Simulation summary

When the Ru_Co defect (13-fold site) in Fe4Co2PdNi (space group P4mm, tetragonal) (doped with 25% ruthenium) is calculated with LDA, the DOS near EF (about ±0.4 eV) is 1.240 states/eV per atom, the spin polarization P close to the Fermi level is -6.30 %, the total spin magnetic moment of the cell is 21.88 μB and the largest local spin magnetic moment μ_spin is 2.702 μB. When NbAgGe2 (space group P4/nmm, tetragonal) is calculated with r2SCAN, the DOS near EF (about ±0.4 eV) is 0.299 states/eV per atom. When the V_S (q = 0) defect (site 1 of 3) in a sheet of Nb2RhS6 (simulation box of 45 atoms) is calculated with LDA, the DOS near EF (about ±0.4 eV) is 0.359 states/eV per atom. When Hf3ZrC4 (space group P4/mmm, tetragonal) is calculated with r2SCAN, the DOS near EF (about ±0.4 eV) is 0.126 states/eV per atom. When the Si_i (q = 0) defect in SnSi3C2Ge2 (space group Fmm2, orthorhombic) (simulation box of 32 atoms) is calculated with r2SCAN (remark: doubtful: the cells may differ in a second way, such as a distortion that only some of them made, so their differences needn't come from the stated change), the DOS near EF (about ±0.4 eV) is 0.179 states/eV per atom. We ran HSE06 on the Hf_Zr defect in ZrMoSi4C6 (space group Pmm2, orthorhombic) (1 of 4 replaced) (remark: doubtful: the cell isn't fully relaxed) and found that its DOS near EF (about ±0.4 eV) is 0.124 states/eV per atom. We ran r²SCAN+SOC on Ca3AlO (space group Pm-3m, cubic) and found that its DOS near EF (about ±0.4 eV) is 0.519 states/eV per atom. We ran vdW-DF-cx on Ge substituting for Ga in LaRu2Ga3 (space group P6/mmm) (1 in 18) and found that its DOS near EF (about ±0.4 eV) is 0.797 states/eV per atom. When the V_Pt (q = 0) defect (site 4 of 4) in Pt4S3Te5 (space group P3m1, trigonal) (simulation box of 36 atoms) is calculated with optB88-vdW, the DOS near EF (about ±0.4 eV) is 0.393 states/eV per atom. We ran r2SCAN on VCo3 (space group Pm-3m) and found that its DOS near EF (about ±0.4 eV) is 0.795 states/eV per atom. We ran r2SCAN on the Se_i (q = 0) defect in Y8PSe4S3 (space group R-3m, rhombohedral) (simulation box of 32 atoms) and found that its DOS near EF (about ±0.4 eV) is 0.346 states/eV per atom. When La2AgAl7 (space group P4mm, tetragonal) is calculated with r2SCAN, the DOS near EF (about ±0.4 eV) is 0.347 states/eV per atom. When the V_S (q = 0) defect (next to 5 Cd and 1 Sn) in Cd3SnS4 (space group P4/mmm, tetragonal) (simulation box of 32 atoms) is calculated with HISS, the DOS near EF (about ±0.4 eV) is 0.088 states/eV per atom. We ran PBEsol on the Ga_Pt defect in PtPd3 (space group P-6m2, hexagonal) (1 of 9 replaced) and found that its DOS near EF (about ±0.4 eV) is 1.557 states/eV per atom. We ran r2SCAN on W4MoGe5Si5 (space group Cm, monoclinic) and found that its DOS near EF (about ±0.4 eV) is 0.151 states/eV per atom. We ran r2SCAN on the N_i (q = 0) defect in Mg9In2Sn (space group P4/mmm, tetragonal) (simulation box of 24 atoms) and found that its DOS near EF (about ±0.4 eV) is 0.372 states/eV per atom. When Ta3WCo8 (space group P3m1, trigonal) is calculated with SG4, the DOS near EF (about ±0.4 eV) is 1.469 states/eV per atom. When La2Ni2O5 (space group C2/c, monoclinic) is calculated with PBEsol (remark: doubtful: the moment doesn't fit the electron count, so bands are partly filled on this k-mesh), the DOS near EF (about ±0.4 eV) is 0.255 states/eV per atom, the spin polarization P close to the Fermi level is -37.93 % and the largest local spin magnetic moment μ_spin is 0.964 μB. When the Hg_Ga defect in ScAuGa (space group P-6m2, hexagonal) (1 of 12 replaced) is calculated with LDA, the DOS near EF (about ±0.4 eV) is 0.542 states/eV per atom. When CoNiAu2Sn8 (space group I4/mmm, tetragonal) is calculated with LDA, the DOS near EF (about ±0.4 eV) is 0.457 states/eV per atom. We ran HSE06 on the Ni_Fe defect in Sc3FeSi3 (space group C2/m, monoclinic) (1 of 6 replaced) and found that its DOS near EF (about ±0.4 eV) is 0.400 states/eV per atom. When Zr3AlC2 MAX phase (space group P63/mmc, hexagonal) is calculated with LDA, the DOS near EF (about ±0.4 eV) is 0.315 states/eV per atom. When the Te_Se defect in HfTaS2Se2 (space group P-3m1, trigonal) (1 of 8 replaced) is calculated with rVV10, the DOS near EF (about ±0.4 eV) is 0.365 states/eV per atom. We ran HSE06 on the V_Sc (q = 0) defect in Sc3ZnO (space group Pm-3m, cubic) (simulation box of 40 atoms) and found that its DOS near EF (about ±0.4 eV) is 0.336 states/eV per atom.